Computed values

rocksalt barium monoxide by LDA -> volume 20.4 Å³/atom